DFT results

transition state 2 of the Si(OH)2F-OSiH3 + HF2⁻ reaction in aqueous solution (Si–O scission, cluster model of SiO2), 3 further explicit waters, etchant at 1 mol/L, associative path; at this point: Si-O breaks and H transfer
functional: ωB97M-V/SMD//B3LYP-D4
Si-O Wiberg bond order (bond to the leaving group): 0.26
intrinsic atomic orbital charge on the central Si: 1.98 e
intrinsic atomic orbital charge on the leaving O: -0.88 e

the first intermediate in the aqueous cleavage of the Si-O bond of SiF3-OSi(NH2)3 (a cluster model of silicon oxynitride) by OH⁻, 3 further explicit waters, etchant at 1 mol/L, associative path; at this point: adduct
functional: ωB97M-V/SMD//B3LYP-D4
Si-O Wiberg bond order (bond to the leaving group): 0.72
intrinsic atomic orbital charge on the central Si: 2.03 e
intrinsic atomic orbital charge on the leaving O: -1.02 e

the fourth transition state in the aqueous cleavage of the Si-O bond of SiF2-O in the ring SiF2O(SiH2O)4 (a cluster model of SiO2) by HF2⁻, 3 further explicit waters, etchant at 1 mol/L, associative path; at this point: Si-O breaks
functional: ωB97M-V/SMD//B3LYP-D4
Si-O Wiberg bond order (bond to the leaving group): 0.04
intrinsic atomic orbital charge on the central Si: 2.03 e
intrinsic atomic orbital charge on the leaving O: -0.92 e

second intermediate in the aqueous cleavage of the Si-O bond of Si(OH)F2-OH by HF with H3O⁺, 3 further explicit waters, etchant at 1 mol/L, its parts already together, associative path; at this point: adduct
functional: ωB97M-V/SMD//B3LYP-D4
Si-O Wiberg bond order (bond to the leaving group): 0.43
intrinsic atomic orbital charge on the central Si: 2.05 e
intrinsic atomic orbital charge on the leaving O: -0.71 e

second intermediate in the aqueous cleavage of the Si-O bond of Si(OSiH3)2(OH)-OSiH3 (a cluster model of SiO2) by water (helped by H2SO4), 3 further explicit waters, etchant at 1 mol/L, its parts already together, associative path; at this point: adduct
functional: ωB97M-V/SMD//B3LYP-D4
Si-O Wiberg bond order (bond to the leaving group): 0.40
intrinsic atomic orbital charge on the central Si: 1.89 e
intrinsic atomic orbital charge on the leaving O: -0.85 e

first intermediate in the aqueous cleavage of the Si-O bond of SiF3-OSi(OSiH3)3 (a cluster model of SiO2) by HF with H3O⁺, 3 further explicit waters, etchant at 1 mol/L, its parts already together, associative path; at this point: adduct
functional: ωB97M-V/SMD//B3LYP-D4
Si-O Wiberg bond order (bond to the leaving group): 0.67
intrinsic atomic orbital charge on the central Si: 2.05 e
intrinsic atomic orbital charge on the leaving O: -1.01 e

third transition state in the aqueous cleavage of the Si-O bond of Si(OH)3-OSiH3 (a cluster model of SiO2) by water (helped by H2SO4), 3 further explicit waters, etchant at 1 mol/L, its parts already together, associative path; at this point: Si-O breaks
functional: ωB97M-V/SMD//B3LYP-D4
Si-O Wiberg bond order (bond to the leaving group): 0.25
intrinsic atomic orbital charge on the central Si: 1.90 e
intrinsic atomic orbital charge on the leaving O: -0.86 e

third transition state in the aqueous cleavage of the Si-O bond of Si(CH2SiH3)(OH)2-OSiH3 (a cluster model of a low-k film or a silane's monolayer) by H3PO4, 3 further explicit waters, etchant at 1 mol/L, associative path; at this point: Si-O breaks and 2 H transfers
functional: ωB97M-V/SMD//B3LYP-D4
Si-O Wiberg bond order (bond to the leaving group): 0.34
intrinsic atomic orbital charge on the central Si: 1.78 e
intrinsic atomic orbital charge on the leaving O: -0.95 e

the first transition state in the aqueous cleavage of the Si-O bond of Si(OH)2-O in the ring Si(OH)2O(Si(OH)2O) (a cluster model of strained SiO2) by HF2⁻, 3 further explicit waters, etchant at 1 mol/L, associative path; at this point: Si-F forms
functional: ωB97M-V/SMD//B3LYP-D4
Si-O Wiberg bond order (bond to the leaving group): 0.67
intrinsic atomic orbital charge on the central Si: 1.91 e
intrinsic atomic orbital charge on the leaving O: -1.05 e
Si-F Wiberg bond order (forming bond): 0.14

the first transition state in the aqueous cleavage of the Si-O bond of Si(CH2NH2)(OH)2-OSiH3 (a cluster model of a low-k film or a silane's monolayer) by F⁻, 3 further explicit waters, etchant at 1 mol/L, associative path; at this point: Si-F forms
functional: ωB97M-V/SMD//B3LYP-D4
Si-O Wiberg bond order (bond to the leaving group): 0.62
intrinsic atomic orbital charge on the central Si: 1.80 e
intrinsic atomic orbital charge on the leaving O: -1.03 e
Si-F Wiberg bond order (forming bond): 0.22

the third transition state in the aqueous cleavage of the Si-O bond of Si(OH)3-OPO(OH)2 (a cluster model of phosphosilicate glass) by acid hydrolysis with H3O⁺, 3 further explicit waters, etchant at 1 mol/L, associative path; at this point: Si-O breaks
functional: ωB97M-V/SMD//B3LYP-D4
Si-O Wiberg bond order (bond to the leaving group): 0.30
intrinsic atomic orbital charge on the central Si: 1.90 e
intrinsic atomic orbital charge on the leaving O: -0.99 e

second transition state in the aqueous cleavage of the Si-O bond of Si(OH)2F-OSiH3 (a cluster model of SiO2) by acid hydrolysis with H3O⁺, 6 further explicit waters, etchant at 1 mol/L, associative path; at this point: H transfer
functional: ωB97M-V/SMD//B3LYP-D4
Si-O Wiberg bond order (bond to the leaving group): 0.54
intrinsic atomic orbital charge on the central Si: 1.92 e
intrinsic atomic orbital charge on the leaving O: -1.02 e